Task: estimate the Boltzmann equation in r²SCAN, with W's mass set to 127.6 result for trirutile Cr₂WO₆ (temperature: 300, mass of: W, mass: 127.6).
Answer: mean phonon Γ/ω at 300 K (r2SCAN BTE, atomic mass of one species altered) 0.90 %, relative coherence contribution to the lattice thermal conductivity at 300 K (BTE, r2SCAN, one element's mass changed) 2.00 %, relative weight of four-phonon processes in the scattering of heat-conducting phonons at 300 K after changing the mass of one atomic species (r2SCAN Boltzmann transport) 3.0 % and mean free path above which phonons carry half of the heat at 300 K (Boltzmann transport equation, r²SCAN, altered mass for one element) 89.3 nm